Simulation summary

- Hf₂FeAl₃ (space group Pmna): r2SCAN meta-GGA density 8.35 g/cm³, energy above competing phases -19 meV/atom, cohesive energy 5.20 eV/atom, states at Fermi level 0.59 per eV per atom
- Na2Sn2Se3 (space group C2/c), (110) surface: r2SCAN+rVV10 surface energy 0.32 J/m²